Simulation summary

According to HSE06+D3, S1 Se2 Te1 Zn4 [I-42m, No. 121] has a formation energy of -0.77 eV atom⁻¹.
At the r2SCANh level, Al7SbTe16O44 [P1] shows a formation energy of -1.63 eV atom⁻¹.
At the r2SCAN+rVV10 level, S3 Se1 Sn4 [Pm, No. 6] shows a formation energy of -0.51 eV atom⁻¹.
According to r²SCAN, CdSiP2 [I-42d] has a formation energy of -0.29 eV atom⁻¹. In experiments on it, the formation enthalpy is -108.8 kJ/mol.
According to r2SCAN+U, CuFeO(PO4) [Pnma] has a formation energy of -1.88 eV atom⁻¹.
According to HSE, X2-Sc2SiO5 [C2/c, No. 15] has a formation energy of -3.44 eV atom⁻¹.
According to r²SCAN, the palladium germanide Pd3Ge4 [R-3m, No. 166] has a formation energy of -0.23 eV atom⁻¹.
According to HSE, the barium calcium cadmium selenide BaCaCdSe3 [Cmcm, No. 63] has a formation energy of -1.71 eV atom⁻¹.